Computed values

1. CuPt-ordered In0.5Al0.5P in R3m, no. 160, at 0.5 GPa: DFT-PBEsol lowest Γ-point phonon frequency excluding acoustic modes (imaginary reported as negative) 74.39 1/cm
2. Mn3CdZn2 in Cmmm, no. 65: MACE-MPA-0 (machine-learned potential) lowest Γ-point phonon frequency excluding acoustic modes (imaginary reported as negative) 105.6 1/cm
3. Ta3VSe10 in Amm2: PET-OMAD-S (machine-learned potential) lowest Γ-point phonon frequency excluding acoustic modes (imaginary reported as negative) -38.60 1/cm
4. calcite LuBO3 in R-3c: DFT-PBE lowest Γ-point phonon frequency excluding acoustic modes (imaginary reported as negative) 102.9 1/cm, ⟨ε∞⟩ 3.427, direction-averaged n(0) 1.851, double refraction (ne − no) -0.092
5. delta-WN, -2.25% biaxial strain in (0001), no Poisson relaxation: PET-OMAD-S (machine-learned potential) lowest Γ-point phonon frequency excluding acoustic modes (imaginary reported as negative) 505.0 1/cm
6. geikielite (MgTiO3) in R-3: DFT-PBEsol lowest Γ-point phonon frequency excluding acoustic modes (imaginary reported as negative) 223.5 1/cm, ⟨ε∞⟩ 4.744, direction-averaged n(0) 2.178, double refraction (ne − no) -0.301 [measured: refractive index = 2.19 (geikielite (hexagonal), mean index)]
7. PtAgIr3 in R3m, no. 160: PET-OMAD-S (machine-learned potential) lowest Γ-point phonon frequency excluding acoustic modes (imaginary reported as negative) 52.05 1/cm
8. Nb2WMoS8 in Pmm2: PBE+D3(BJ) lowest Γ-point phonon frequency excluding acoustic modes (imaginary reported as negative) 25.71 1/cm
9. SrAl2NbO6 in I-42m, no. 121: SevenNet-l3i5 (machine-learned potential) lowest Γ-point phonon frequency excluding acoustic modes (imaginary reported as negative) -271.1 1/cm
10. MgAg2 in Fd-3m, no. 227, lattice parameters set to MgCu2 values: vdW-DF lowest Γ-point phonon frequency excluding acoustic modes (imaginary reported as negative) -98.08 1/cm
11. tetrataenite (FeNi): SevenNet-l3i5 (machine-learned potential) lowest Γ-point phonon frequency excluding acoustic modes (imaginary reported as negative) 186.7 1/cm
12. Sb2Se2Te in R3m, no. 160: DFT (LDA) lowest Γ-point phonon frequency excluding acoustic modes (imaginary reported as negative) 54.98 1/cm